1. In2SSeTe (Cm): r2SCAN+D3(BJ) near-Fermi-level density of states (DOS, window half-width ≈ 0.2 eV) 0.258 states/eV per atom
2. tetragonal ordered Cd0.25Hg0.75Te (P-4m2, no. 115), neutral tellurium monovacancy (next to 2 Cd and 2 Hg), vs. pure elements, 32 atoms/cell: PET-MAD-S 1.6 (machine-learned potential) defect formation energy 2.3 eV
3. tetragonal BaIr4In6 (I-42m, no. 121): DFT (PBEsol) (remark: without LO-TO splitting) highest-frequency Γ mode without LO–TO splitting 218 1/cm
4. ZnCd2HgTe4 (P-42m): MACE-MPA-0 (machine-learned potential) V/N 35 Å3/atom